Simulation summary

r2SCAN run on amorphous Ga-Zn mixed oxide with a molar Ga-to-Zn ratio of 1:5, Ga atom (bonded to 4 O; 3.93 Å from the defect) at an O vacancy holding one H (charge -1; as H on metal; the missing O was bonded to 4 Zn; nearest metals Zn at 1.6 Å, Zn at 1.7 Å, Zn at 1.7 Å, Zn at 2.2 Å and Zn at 3.5 Å) (remark: such values missed their lab check; a learned potential made the glass; metals trap two of the electrons, and in HSE06 such forms are almost never as stable as charge +1) finished: ⁷¹Ga quadrupole coupling constant (C_Q) = 24.7 MHz, quadrupolar asymmetry parameter η_Q = 0.49
HSE06 on r2SCAN geometries run on amorphous In-Ga oxide (In:Ga = 1:1), Ga atom (bonded to 4 O; 1.66 Å from the defect) at an O vacancy with one H 4.3 Å away (charge -1; as H on metal; the missing O was bonded to 1 In and 2 Ga; the metals nearest to the vacant site are Ga at 1.6 Å, Ga at 1.7 Å, In at 1.8 Å, Ga at 2.7 Å and Ga at 4.2 Å) (remark: such values missed their lab check; a learned potential made the glass; metals trap two of the electrons, and in HSE06 such forms are almost never as stable as charge +1) finished: ⁷¹Ga quadrupole coupling constant (C_Q) = -15.0 MHz
HSE06 on r2SCAN geometries run on amorphous Ga-Zn mixed oxide with a molar Ga-to-Zn ratio of 1:2, Ga atom (bonded to 5 O at 1.88 to 2.02 Å), quenched structure 6, no defects (remark: such values missed their lab check; a learned potential made the glass) finished: ⁷¹Ga quadrupole coupling constant (C_Q) = 22.8 MHz
HSE06 on r2SCAN geometries run on amorphous Ga-Zn mixed oxide with a molar Ga-to-Zn ratio of 5:1, Ga atom (with a share of the trapped electrons; neighbours O at 1.84, 1.90 and 1.91 Å; nearest metal Ga at 2.44 Å; 4.29 Å from the defect) at interstitial H (charge -1; as a hydroxyl; nearest metals Ga at 2.2 Å, Zn at 2.5 Å, Ga at 2.5 Å, Ga at 2.7 Å and Ga at 3.1 Å) (remark: such values missed their lab check; a learned potential made the glass; metals trap two of the electrons; includes a lasting rearrangement of the glass) finished: ⁷¹Ga quadrupole coupling constant (C_Q) = -27.4 MHz, quadrupolar asymmetry parameter η_Q = 0.04
r2SCAN run on a-In–Ga–Zn–O with cation ratio In:Ga:Zn = 1:3:6, Ga atom (bonded to 4 O at 1.84 to 1.87 Å), quenched structure 7, no defects (remark: such values missed their lab check; a learned potential made the glass) finished: ⁷¹Ga quadrupole coupling constant (C_Q) = 15.4 MHz, quadrupolar asymmetry parameter η_Q = 0.30
r2SCAN run on a-In–Ga–Zn–O with cation ratio In:Ga:Zn = 2:3:1, Ga atom (bonded to 5 O; 2.99 Å from the defect) at interstitial H (charge -1; as a hydroxyl; nearest metals Ga at 2.4 Å, Zn at 2.6 Å, In at 2.8 Å, Ga at 3.0 Å and Ga at 3.1 Å) (remark: such values missed their lab check; a learned potential made the glass; metals trap two of the electrons, and in HSE06 such forms are almost never as stable as charge +1; includes a lasting rearrangement of the glass) finished: ⁷¹Ga quadrupole coupling constant (C_Q) = 14.1 MHz, quadrupolar asymmetry parameter η_Q = 0.24
HSE06 on r2SCAN geometries run on a-In–Ga–Zn–O with cation ratio In:Ga:Zn = 1:3:2, Ga atom (bonded to 4 O at 1.82 to 1.89 Å) (the higher in coupling of 2 such), quenched structure 8, no defects (remark: such values missed their lab check; a learned potential made the glass) finished: ⁷¹Ga quadrupole coupling constant (C_Q) = 15.3 MHz
r2SCAN run on am-Ga2O3, Ga atom (bonded to 4 O; 3.27 Å from the defect) at an O vacancy (charge +2; the missing O was bonded to 3 Ga; nearest metals Ga at 1.6 Å, Ga at 2.5 Å, Ga at 2.7 Å, Ga at 3.2 Å and Ga at 3.3 Å) (remark: such values missed their lab check; a learned potential made the glass) finished: ⁷¹Ga quadrupole coupling constant (C_Q) = -14.2 MHz, quadrupolar asymmetry parameter η_Q = 0.36
r2SCAN run on amorphous Ga-Zn oxide (Ga:Zn = 1:1), Ga atom (bonded to 5 O; 2.83 Å from the defect) at an O vacancy with one H 4.0 Å away (charge -1; as H on metal; the missing O was bonded to 2 Ga and 2 Zn; the metals nearest to the vacant site are Ga at 1.3 Å, Zn at 1.8 Å, Zn at 2.1 Å, Zn at 3.2 Å and Zn at 3.4 Å) (remark: such values missed their lab check; a learned potential made the glass; metals trap two of the electrons) finished: ⁷¹Ga quadrupole coupling constant (C_Q) = -21.6 MHz, quadrupolar asymmetry parameter η_Q = 0.30
r2SCAN run on amorphous Ga-Zn mixed oxide with a molar Ga-to-Zn ratio of 2:1, Ga atom (bonded to 5 O at 1.83 to 2.08 Å), quenched structure 3, no defects (remark: such values missed their lab check; a learned potential made the glass) finished: ⁷¹Ga quadrupole coupling constant (C_Q) = -17.2 MHz, quadrupolar asymmetry parameter η_Q = 0.23
LAK on r2SCAN geometries run on amorphous In-Ga mixed oxide with a molar In-to-Ga ratio of 1:5, Ga atom (bonded to 4 O; 3.05 Å from the defect) at an O vacancy holding one H (charge +1; as H on metal; the missing O was bonded to 3 Ga; nearest metals Ga at 1.8 Å, Ga at 2.0 Å, Ga at 2.1 Å, Ga at 3.1 Å and Ga at 3.6 Å) (remark: such values missed their lab check; a learned potential made the glass) finished: ⁷¹Ga quadrupole coupling constant (C_Q) = -14.6 MHz
HSE06 on r2SCAN geometries run on amorphous In-Ga-Zn oxide (In:Ga:Zn = 1:4:1), Ga atom (bonded to 5 O at 1.84 to 2.12 Å), defect-free, quenched sample 8 (remark: such values missed their lab check; a learned potential made the glass) finished: ⁷¹Ga quadrupole coupling constant (C_Q) = 9.7 MHz
r2SCAN run on amorphous In-Ga oxide (In:Ga = 1:2), Ga atom (bonded to 5 O; 3.89 Å from the defect) at an O vacancy (charge 0; the missing O was bonded to 1 In and 2 Ga; nearest metals Ga at 1.6 Å, In at 1.7 Å, Ga at 1.9 Å, Ga at 3.0 Å and Ga at 3.4 Å) (remark: such values missed their lab check; a learned potential made the glass; the sign means little, as η is near 1) finished: ⁷¹Ga quadrupole coupling constant (C_Q) = -9.9 MHz, quadrupolar asymmetry parameter η_Q = 0.93
LAK on r2SCAN geometries run on a-In–Ga–Zn–O with cation ratio In:Ga:Zn = 1:2:1, Ga atom (bonded to 4 O; 3.79 Å from the defect) at an O vacancy with one H 2.4 Å away (charge -1; as H on metal; the missing O was bonded to 3 Ga; the metals nearest to the vacant site are Ga at 1.4 Å, Zn at 2.0 Å, Ga at 2.3 Å, Zn at 3.0 Å and Ga at 3.2 Å) (remark: such values missed their lab check; a learned potential made the glass; metals trap two of the electrons, and in HSE06 such forms are almost never as stable as charge +1; the sign means little, as η is near 1) finished: ⁷¹Ga quadrupole coupling constant (C_Q) = -10.3 MHz
LAK on r2SCAN geometries run on a-In–Ga–Zn–O with cation ratio In:Ga:Zn = 2:1:1, Ga atom (bonded to 5 O; 3.51 Å from the defect) at interstitial H (charge -1; as H on metal; nearest metals In at 1.8 Å, In at 1.9 Å, Zn at 2.7 Å, Zn at 3.0 Å and In at 3.2 Å) (remark: such values missed their lab check; a learned potential made the glass; usually not the lowest form at this charge) finished: ⁷¹Ga quadrupole coupling constant (C_Q) = -11.0 MHz
r2SCAN run on a-In–Ga–Zn–O with cation ratio In:Ga:Zn = 3:2:1, Ga atom (bonded to 4 O; 2.61 Å from the defect) at an O vacancy (charge 0; the missing O was bonded to 2 In and 1 Ga; nearest metals In at 1.7 Å, In at 1.9 Å, Ga at 2.6 Å, Ga at 3.1 Å and Ga at 3.4 Å) (remark: such values missed their lab check; a learned potential made the glass) finished: ⁷¹Ga quadrupole coupling constant (C_Q) = 22.6 MHz, quadrupolar asymmetry parameter η_Q = 0.57